DFT results

HSE gives Li substituting for Au (next to 2 In and 4 Sn) in Au4InSn5 in C2/m (1 in 20) a substitution energy of 0.01 eV. GGA-PBEsol predicts that Ga substituting for Al in ZrNiCuAl in F-43m (1 in 8) has a substitution energy of 0.16 eV. PET-MAD-S 1.6 (machine-learned potential) gives Cd_Al in ordered ZrIn0.5Al0.5 in P4/mmm, No. 123 (1 in 8) a substitution energy of 0.93 eV. GGA-PBEsol predicts that Nb substituting for Zr (site 3 of 3) in HfZr5In6 in Immm (1 in 15) has a substitution energy of 0.81 eV. MS-PBEl predicts that Se_Te in Hf5Te4 in I4/m, No. 87 (1 in 12) (remark: doubtful: it includes the strain energy of another functional's geometry) has a substitution energy of -0.49 eV. HSE predicts that Hg_Au in blue gold (AuIn2) (1 in 8) (remark: doubtful: it includes the strain energy of another functional's geometry) has a substitution energy of 0.83 eV. GGA-PBEsol gives Au_Pd (next to 8 Pd, 1 Ru and 5 Ti) in Pd4RuTi3 in P4/mmm, No. 123 (1 in 16) a substitution energy of 0.19 eV. GGA-PBEsol predicts that Sn substituting for Ca in CaGeO3 perovskite in Pnma (1 in 8) has a substitution energy of 5.29 eV. r²SCAN+SOC predicts that Zr_Ti in InNTi2 MAX phase (1 in 16) (remark: doubtful: it includes the strain energy of another functional's geometry) has a substitution energy of 0.26 eV. HSE gives K_Ba (site 1 of 2) in Ba2CuPt in R3m, No. 160 (1 in 14) a substitution energy of 0.93 eV. GGA-PBEsol predicts that Lu_Pd in PdSe2 (palladium diselenide) in Pbca, No. 61 (1 in 8) (remark: doubtful) has a substitution energy of -1.94 eV. GGA-PBEsol predicts that Au_Pt (site 2 of 3) in Ga3NiPt4Y2 in C222, No. 21 (1 in 12) has a substitution energy of 0.92 eV. HSE predicts that Bi_Sn in SnTi3 in Pm-3m, No. 221 (1 in 8) has a substitution energy of 0.66 eV. r²SCAN+rVV10 predicts that Ge_Bi (6-fold site) in pilsenite (Bi4Te3) (1 in 16) has a substitution energy of 0.45 eV. HSE gives As_Ti (11-fold site) in Ti (titanium) in P6/mmm, No. 191 (1 in 36) (remark: doubtful: it includes the strain energy of another functional's geometry) a substitution energy of -1.43 eV. r²SCAN gives Cu_Zn (site 2 of 2) in NiZn3Zr4 in P4/mmm, No. 123 (1 in 12) a substitution energy of 0.37 eV. LDA gives Ag_Cd in CdIn2O4 (cadmium indate) in I41/amd, No. 141 (1 in 4) (remark: doubtful: it includes the strain energy of another functional's geometry) a substitution energy of 3.19 eV. LDA gives Al_Ni in NiSi2 (nickel disilicide) in I4/mmm, No. 139 (under -0.75% of biaxial strain in the (001) plane, 1 in 8) a substitution energy of 3.02 eV. HSE predicts that Au substituting for Pd (site 2 of 4) in Pd9Cu2Bi in P4/mmm (1 in 18) has a substitution energy of -0.12 eV. SevenNet-l3i5 (machine-learned potential) predicts that Na_Mg in B3 magnesium telluride (1 in 16) has a substitution energy of 0.36 eV. r²SCAN+rVV10+SOC gives Ga_Ge (site 4 of 4) in Ge2SnTe3 in Cm, No. 8 (1 in 12) (remark: doubtful: it includes the strain energy of another functional's geometry) a substitution energy of -0.29 eV. HSE predicts that a K-for-Rb substitution in RbH3O2 in Cmc21 (1 of 6 replaced) has a substitution energy of -0.03 eV. HSE gives Te_W in hexagonal tungsten disilicide (1 in 9) (remark: doubtful: it includes the strain energy of another functional's geometry) a substitution energy of 7.14 eV. MACE-MPA-0 (machine-learned potential) gives Ag substituting for Mg (site 1 of 3) in Mg3Zr2Ga3 in Pmmm (1 in 12) a substitution energy of 0.00 eV. rVV10 gives Cl substituting for I in ZrIBr2 in Ama2 (1 in 8) a substitution energy of -0.79 eV. HSE predicts that Ag_Zn in GaSrZn in P63/mmc, No. 194 (1 in 8) has a substitution energy of 0.20 eV. GGA-PBEsol gives Bi substituting for Sn (site 1 of 3) in Sn3Si5 in Pm (1 in 12) a substitution energy of 0.98 eV. r²SCAN predicts that Lu_In in zincblende indium phosphide (1 in 16) has a substitution energy of -1.43 eV. GGA-PBEsol predicts that Pb_In (next to 1 P and 3 Sb) in ordered In0.5Ga0.5P0.5Sb0.5 in Cm, No. 8 (1 in 9) has a substitution energy of 1.14 eV. MACE-MPA-0 (machine-learned potential) predicts that Sb substituting for Se in 2H-TaSe2 in P63/mmc (1 in 16) (remark: doubtful: it includes the strain energy of another functional's geometry) has a substitution energy of 1.60 eV. r²SCAN gives Ag_Hf in CoHfSi in Pnma, No. 62 (1 in 8) a substitution energy of 2.85 eV. HSE predicts that Cd_V in L12 Pd3V (1 in 8) (remark: doubtful: it includes the strain energy of another functional's geometry) has a substitution energy of -0.05 eV.